DFT results

magnesium sulfide (100) grown on Bi2GeTe4(0001); r2SCAN+rVV10 with HSE06 band edges; valence offset (film less substrate): -0.736 eV; conduction offset (film less substrate): 2.75 eV
titanium on an amorphous hafnium oxide substrate; DFT-r2SCAN (remark: a learned potential made the glass); work function of the parted electrode: 3.60 eV; unrelaxed work of separation: 4.19 J/m²
potassium fluoride (100) on neodymium orthoborate (100); r2SCAN+rVV10; work of separation: 0.721 J/m²; shortest distance across: 2.33 Å; interface dipole: -2.33 eV
tantalum borate (110) on molybdenum trioxide (100); r2SCAN+rVV10; work of separation: 0.189 J/m²; shortest distance across: 2.74 Å; interface dipole: 0.0563 eV
B2Co7Fe8 (space group P4/mbm); DFT-r2SCAN; largest atomic moment: 3.01 μB; magnetisation: 2.22 T; size of the spin polarisation at Fermi level: 30 %; lead of parallel spins over the best other order: 174 meV per magnetic atom
BeW2 (space group I4/mcm); DFT-r2SCAN; volume: 13.0 Å³ per atom
sodium fluoride (100) grown on barium telluride (100); r2SCAN+rVV10 with HSE06 band edges; valence offset (film less substrate): -4.88 eV; conduction offset (film less substrate): 1.91 eV
In0.375Ga0.625As/In0.4375Al0.5625P on In0.25Ga0.75As(001); HSE06 + SOC; electron barrier from the first layer into the second: 0.463 eV; hole barrier from the first layer into the second: 0.741 eV; theoretical first layer's gap: 0.770 eV; theoretical second layer's gap: 1.97 eV